First-principles data

Sr2MgTeO6 (C2/m, No. 12) by HSE06 with spin-orbit coupling where it matters, at 300 K => electron density-of-states effective mass (HSE06) 0.42 mₑ
Mg2WO5 (Cmcm, No. 63) by HSE06 with spin-orbit coupling where it matters, at 300 K => electron density-of-states effective mass (HSE06) 1.54 mₑ
YIn(BO3)2 (R-3) by HSE06 with spin-orbit coupling where it matters, at 300 K => electron density-of-states effective mass (HSE06) 0.60 mₑ
hexagonal gallium mononitride by HSE06 with spin-orbit coupling where it matters, at 300 K => electron density-of-states effective mass (HSE06) 0.21 mₑ